Computed values

zinc blende Sn0.5Ge0.5 by DFT (r2SCAN) -> formation energy 0.03 eV/atom